{"compound": "the aqueous cleavage of the Zn-O bond of Zn(OH)(H2O)2-OZn(OH)(H2O)2 (a cluster model of an oxide of In, Ga, Zn or Sn, such as IGZO or ITO) by H2O2 (keeping its O-O bond)", "system": "3 further explicit waters, etchant at 1 mol/L, a path on which the metal first binds the new group", "method": "ωB97M-V/SMD//B3LYP-D4", "remark": "this method missed its lab check; the metal has fewer neighbors than in many solids, so may react far more easily than its film; the metal may hold too few waters; ωB97M-V's barriers on metals are below measured ones; forms with a further bridge, which can be much lower, were left out", "log10 k (Eyring, per bond, k in s⁻¹, 25 °C, 1 M etchant)": 7.4}
{"compound": "amorphous indium-gallium oxide (2:1 In:Ga)", "system": "O atom (bonded to 2 In and 1 Ga; 2.77 Å from the defect) at an O vacancy holding one H (charge +1; as H on metal; the missing O was bonded to 3 In and 1 Ga; nearest metals In at 2.2 Å, In at 2.2 Å, In at 2.2 Å, Ga at 2.3 Å and Ga at 4.0 Å)", "method": "LAK on r2SCAN geometries", "remark": "such values missed their lab check; a learned potential made the glass", "¹⁷O QCC (C_Q) [MHz]": 4.00}
{"compound": "aqueous Ge–Ge hydrolysis of the germanium model cluster GeH2(GeH3)–GeH3", "system": "no additional explicit H2O molecules, 1 mol/L etchant, direct route without an adduct", "method": "r2SCAN-D4/SMD//B3LYP-D4", "remark": "this method missed its lab check; ωB97M-V's barriers for Ge and SiGe are far above those from measured etch rates", "effective activation Gibbs energy at 25 °C (maximum rise above the lowest preceding minimum, reactants included) [kJ/mol]": 192.9, "log10 of the Eyring rate constant per bond (s⁻¹) in pure water at 25 °C": -21.0}
{"compound": "Zn vacancy with added H near the interface of amorphous Al2O3 on ZnO(11-20)", "system": "distance from interface 1 into the ZnO: 2.3 Å", "method": "DFT-HSE06", "remark": "one site in one model; this method missed its lab check", "thermodynamic charge transition level ε(+2/+1) referenced to the ZnO valence band maximum [eV]": 0.65, "thermodynamic charge transition level ε(+1/0) referenced to the ZnO valence band maximum [eV]": 0.98, "thermodynamic charge transition level ε(0/-1) referenced to the ZnO valence band maximum [eV]": 1.02}
{"compound": "dried a-SiO2 surface (strained, exposed Si, 1.4 free OH nm⁻²)", "system": "band of the bend of OH bonded to Si (one mode per cell) at the reacting site before the step O-H* + SiMe3(NMe2) → O-SiMe3* + HNMe2, 1.5 nm² per periodic cell", "method": "rev-vdW-DF2", "remark": "not checked against measurements; one small patch, and a learned potential made the glass", "IR intensity per cell with the field normal to the surface [km/mol]": 57}
{"compound": "amorphous In-Ga oxide (In:Ga = 1:2)", "system": "O atom (of a hydroxyl; neighbours Ga at 1.92 Å (which has 4 O), In at 2.13 Å (6 O); H at 0.976 Å; 0.98 Å from the defect) at interstitial H (charge +1; as a hydroxyl; nearest metals Ga at 2.5 Å, In at 2.6 Å, Ga at 2.7 Å, Ga at 2.8 Å and In at 3.2 Å), 1 eV broadening, energy scale calibrated to ZnO's measured peak", "method": "r2SCAN with a full core hole", "remark": "not checked against measurements; a learned potential made the glass", "oxygen K-edge photoabsorption cross section at peak 1 of 2 [Mb]": 1.46, "O K-edge absorption cross section at the 2nd of 2 peaks [Mb]": 0.48}
{"compound": "reaction in water in which H2O2 oxidizes the Si–H bond of Si(SiH3)2(OH)–H (a molecular model of silicon)", "system": "explicit solvation by 3 extra waters, 1 molar etchant, oxidation in more than one elementary step", "method": "PBE0-D3(BJ)/SMD//B3LYP-D4", "remark": "this method missed its lab check", "free energy ΔG of the reaction intermediate referenced to infinitely separated reactants (adduct, 25 °C) [kJ/mol]": 71.9, "free energy of the second transition state (H–O bond forming, Si–H and O–O bonds breaking, hydrogen transfer) with respect to the isolated reactants at 25 °C [kJ/mol]": 107.7}
{"compound": "CO on mono-Br-terminated Si(100)-(2×1), both dimer atoms carrying one Br each", "system": "molecular adsorption, coverage 0.85 nm⁻²", "method": "r2SCAN+rVV10", "shortest non-bonded adsorbate C to surface Br distance [angstrom]": 3.55, "largest change in C-O bond length on adsorption [angstrom]": 0.000}
{"compound": "4H-SiC (P63mc) with Be on 2.78% of the Si sites (1.3×10²¹ cm⁻³)", "system": "periodic array of neutral dopants, site beside 4 C (hexagonal), at the undoped r2SCAN lattice, site symmetry 3m, no spin-orbit coupling", "method": "DFT-r2SCAN", "remark": "not checked against measurements; another form is close in energy, and other methods may prefer it; one dopant per cell can't show mixed charge states", "no. of itinerant holes per dopant atom": 2}
{"compound": "amorphous oxide with a metal composition of In:Ga:Zn = 2:3:1", "system": "O atom (bonded to 1 In and 2 Ga at 1.81 to 2.11 Å), non-defective cell, melt-quench realization 6", "method": "DFT-r2SCAN", "remark": "such values missed their lab check; a learned potential made the glass", "¹⁷O QCC (C_Q) [MHz]": 4.29, "asymmetry parameter η of the electric field gradient tensor": 0.56}
{"compound": "alpha-aluminum(III) oxide", "system": "Pt_{Al} defect, charge -2, spin 1/2, about C1 symmetry, nucleus: O with 3 Al at 1.79 to 1.88 Å and 1 Pt at 2.12 Å, 2.12 Å from the atom with the most spin", "method": "DFT-HSE06", "remark": "this charge is never the stable one", "principal component of A(¹⁷O) with the smallest absolute value [MHz]": -39.0, "¹⁷O principal hyperfine coupling constant (middle by magnitude) [MHz]": -39.1, "¹⁷O principal hyperfine coupling constant (largest in magnitude) [MHz]": -83.4, "A_iso^core(¹⁷O) [MHz]": 11.3}
{"compound": "beta-trisilicon tetranitride", "space_group": "P6_3/m", "system": "Ge_{Si}–C_{Si}, M_tot = 1 μ_B at q = -1, M_tot = 0 μ_B at q = -2", "method": "HISS", "remark": "from an extrapolated curve; such barriers missed their lab check, and real ones can be far lower", "classical barrier for hole capture at charge state -2 (configuration-coordinate diagram) [eV]": 1.85}
{"compound": "cubic zinc monosulfide", "system": "V_{Zn}–V_{S}, ground-state structure at each charge state q", "method": "DFT-HSE06", "remark": "not checked against measurements", "ε(0/2-) − Ev [eV]": 2.50, "pressure dependence of the (0/-2) level above EV, d(ET − EV)/dP [meV/GPa]": -104, "d(EC − ET)/dp, 0/-2 level [meV/GPa]": 167}
{"compound": "lithium metatantalate (LiTaO3)", "space_group": "R3c", "system": "decohesion between adjacent (10-11) planes, LiNbO3-type structure, corrugated cut with sides interlocking by 0.60 Å, O outermost on both sides", "method": "r2SCAN+rVV10 on r2SCAN geometries", "remark": "not checked against measurements; may depend on the slab's thickness; the slab may have begun to change phase, so it may depend on the thickness", "ideal work of separation to form two surfaces relaxed with (1×1) periodicity [J/m^2]": 3.54}
{"compound": "gaseous Cu(dmae)2", "system": "name: bis(2-dimethylaminoethoxo)copper", "method": "G0W0@ωB97X-D3(BJ)//ωB97X-D3(BJ)", "remark": "not checked against measurements", "EB of occupied level 13 (numbered from the HOMO, degenerate levels grouped) [eV]": 11.0, "EB of occupied level 14 (numbered from the HOMO, degenerate levels grouped) [eV]": 11.2, "EB of occupied level 15 (numbered from the HOMO, degenerate levels grouped) [eV]": 11.3, "EB of occupied level 16 (numbered from the HOMO, degenerate levels grouped) [eV]": 11.7, "EB of occupied level 17 (numbered from the HOMO, degenerate levels grouped) [eV]": 12.4, "EB of occupied level 18 (numbered from the HOMO, degenerate levels grouped) [eV]": 12.4}
{"compound": "bilayer of GaSe-type GaInS2 (S-Ga-In-S from the bottom) on GaSe in AbbA AccA stacking", "system": "registry given bottom first, anions in caps, strained to a shared lattice constant a", "method": "optB86b-vdW", "remark": "not checked against measurements; sensitive to the choice of valence shells", "energy relative to AbbA BaaB stacking [meV per unit cell]": 70.93, "distance from the top atomic plane of the lower layer to the bottom atomic plane of the upper layer [angstrom]": 3.790}
{"compound": "amorphous oxide with a metal composition of In:Ga:Zn = 5:1:6", "system": "Zn atom (bonded to 4 O; 2.88 Å from the defect) at interstitial H (charge -1; as H on metal; nearest metals In at 1.9 Å, In at 2.1 Å, Zn at 2.7 Å, Zn at 2.9 Å and In at 3.1 Å)", "method": "DFT-r2SCAN", "remark": "such values missed their lab check; a learned potential made the glass; usually not the lowest form at this charge; the sign means little, as η is near 1", "C_Q (e²qQ/h) of ⁶⁷Zn [MHz]": 18.3, "asymmetry parameter η of the electric field gradient tensor": 0.97}
{"compound": "reaction 1/2 [Cu(Me-amd)]2(g) → Cu(s) + 1/2 HMe-amd(g) + 1/2 CH3NC(CH3)NCH2(g)", "system": "HMe-amd: N,N'-dimethylacetamidine, Me-amd: N,N'-dimethylacetamidinate", "method": "r2SCAN+rVV10//rev-vdW-DF2", "remark": "this method missed its lab check, putting depositions too far uphill", "ΔE_elec of reaction [eV]": 0.01, "reaction free energy at 200 °C with each gas at 1 bar [eV]": -0.50, "reaction free energy at 300 °C with each gas at 1 bar [eV]": -0.60, "reaction free energy at 400 °C with each gas at 1 bar [eV]": -0.70}
{"compound": "Si2Cl6* → SiCl2SiCl3* + Cl* step on Si-terminated Mo3Si(110) at a CO precoverage of 3.0 nm⁻²", "system": "slab cell with a surface area of 1.35 nm²", "method": "r2SCAN+rVV10//rev-vdW-DF2", "remark": "the same calculation in rev-vdW-DF2 missed its lab check on clean surfaces' barriers; any barrier to entering the layer is left out; DFT didn't follow the whole path", "apparent activation energy relative to the gas-phase reactant [eV]": -0.62}
{"compound": "the reaction HCHO* → HCO* + H* on Si/Ti-terminated C54-TiSi2(131) (axes a < b < c)", "method": "rev-vdW-DF2", "remark": "not checked against measurements", "energy of reaction with all species adsorbed separately [eV]": 0.12}
{"compound": "Hf(NMe2)4 adsorbed on GaN(10-10), with one NH2 on each top Ga and one H on each top N", "system": "coverage 1.01 per nm², intact", "method": "rev-vdW-DF2//r2SCAN+rVV10", "remark": "not checked against measurements", "ΔE_ads (negative means binding) [eV]": -0.92}
{"compound": "substitutional N on an O site near the amorphous HfO2/amorphous SiO2 interface", "system": "d = 1.3 Å from interface 1 into a-HfO2, local coordination 3 × Hf", "method": "TASK", "remark": "one site in one model; a metastable level in HSE06; a nearby site is lower; a lower state of another sort isn't counted; includes a wider rearrangement of the stack; not converged with the cell's size; an unsure charge correction; the same calculation in HSE06 missed its lab check", "+5/+4 CTL referenced to the VBM of amorphous HfO2 [eV]": 1.51, "+4/+3 CTL referenced to the VBM of amorphous HfO2 [eV]": 0.60}
{"compound": "Si2N2O", "space_group": "Cmc21", "system": "F on O's site next to O on N's site, charge +1, spin 1/2, about C1 symmetry, nucleus: N with 3 Si at 1.70 to 1.74 Å, 3.16 Å from the atom with the most spin", "method": "DFT-HSE06", "remark": "this charge is never the stable one", "a_iso(¹⁴N) [MHz]": 2.02, "¹⁴N dipolar HFCC A_dip (A∥ = A_iso + 2A_dip) [MHz]": 0.41, "¹⁴N nuclear quadrupole coupling constant [MHz]": -2.42, "ηQ": 0.07, "atomic spin population (Voronoi partitioning) [electrons]": 0.011, "Ns↑ − Ns↓ in the atom's PAW sphere [electrons]": 0.001}
{"compound": "sandwich of m-phase HfO2(010) between molybdenum (110) slabs (oxygen content raised by 5.6 atoms per nm²)", "system": "O atom (bonded to 2 Hf at 2.02 to 2.06 Å and 1 Mg at 2.06 Å; bonded to the added Mg; 4.5 Å into the monoclinic HfO2(010) from the electrode's outer plane) at Mg on Hf's site (3.2 Å into the monoclinic HfO2(010) from the electrode's outer plane) in a stack", "method": "r2SCAN ΔSCF", "remark": "atoms' shifts narrowly missed their lab check; one small model of the interface; the oxide's binding energies are probably too high", "O 1s CEBE (zero at EF, scale calibrated to one measured line) [eV]": 530.30}
{"compound": "GaN(0001) with an overlayer of Al2SiO5", "system": "added Ge atom (bonded to 3 N at 2.02 to 2.06 Å; 0.6 Å into the GaN from the interface at the Ga face (0001) of GaN) at a Ga dangling bond (backed by three N) with Ge in place of the Ga (charge 0; 0.6 Å into the GaN from the interface at the Ga face (0001) of GaN) in a stack", "method": "DFT-HSE06", "remark": "one small model of the interface", "q_Ge (IAO, ground state) [e]": 0.67}
{"compound": "(111) face of bare iridium", "system": "ordered monolayer of the thiol C11H22S (R-SH → RS* + ½ H2, R = undec-10-enyl), 1-molecule cell, 5.24 molecules/nm²", "method": "rev-vdW-DF2", "remark": "not checked against measurements", "surface work function prior to functionalisation [eV]": 5.79}
{"compound": "amorphous oxide with a metal composition of In:Ga:Zn = 2:1:2", "system": "In atom (with a share of the trapped electrons; neighbours O at 2.28, 2.29, 2.34 and 2.42 Å; H at 2.30 Å; nearest metal Zn at 2.81 Å; 1.68 Å from the defect) at an O vacancy with one H 2.1 Å away (charge -1; as H on metal; the missing O was bonded to 3 In and 1 Zn; the metals nearest to the vacant site are Zn at 1.7 Å, In at 1.7 Å, In at 2.1 Å, In at 2.6 Å and Zn at 3.6 Å)", "method": "LAK on r2SCAN geometries", "remark": "such values missed their lab check, which had only other elements; a learned potential made the glass; it may ionize in a larger cell; metals trap two of the electrons, and in HSE06 such forms are almost never as stable as charge +1", "indium-115 quadrupolar coupling C_Q [MHz]": -247, "asymmetry parameter η of the electric field gradient tensor": 0.34}
{"compound": "AlN (10-10) surface, otherwise clean", "system": "reaction SiH4(g) + NH2* → NH(SiH3)* + H2(g) (exchange with a surface group; the two bonds swap partners) at a surface Al atom, next to an H-covered N atom, in-plane cell area 1.23 nm²", "method": "ωB97M-V//r2SCAN+rVV10", "remark": "not checked against measurements", "adsorption energy prior to reaction, negative for binding [eV]": -0.61}
{"compound": "Sr substituting for Hf at a (011)-oriented head-to-tail 90° domain wall in ferroelectric orthorhombic HfO2 (Pca21)", "system": "b↔c twin, operation (a,c,b), charge state -2, defect at (0, 0, 0) in the nonpolar parent cell, one defect per 74 Å² of domain wall", "method": "PBEsol on r2SCAN+rVV10 geometries", "remark": "not checked against measurements; the periodic cell distorts the wall's potential step; uncorrected for its images' field, which can attract the wall", "absolute energy difference between the two domains [eV]": 0.000}
{"compound": "zinc-blende gallium monoarsenide", "space_group": "F-43m", "system": "V_{Ga}–As_{Ga}, charge 0, spin 1/2, about C1 symmetry, nucleus: As with 3 Ga at 2.43 to 2.46 Å, with the most spin", "method": "PBEsol on HSE06 geometries", "remark": "probably depends on the cell's size; rough, as it's sensitive to the k-mesh", "arsenic-75 quadrupolar coupling constant CQ [MHz]": 29.1}
{"compound": "Sb segregated to the coincidence interface between Cu(111) and Ru(0001)", "system": "interfacial solute density of one atom per 0.72 nm², 13:12 surface cells in coincidence at 16.1°, ruthenium layer strained by -2.7% and -2.7%", "method": "DFT-r2SCAN", "remark": "not checked against measurements; an idealized interface, with no sites tried inside the Ru", "solute segregation energy to the lowest-energy site from a substitutional site in bulk Cu (negative if bound) [eV]": -0.48}
{"compound": "one Mg adatom at the A step of Os(0001), the step with a square microfacet", "method": "transition-state theory on r2SCAN+rVV10", "remark": "this method missed its lab check on barriers", "step-down hop rate per path at 25 °C [s⁻¹]": 1.8e+10, "step-down hop rate per path at 100 °C [s⁻¹]": 5e+10}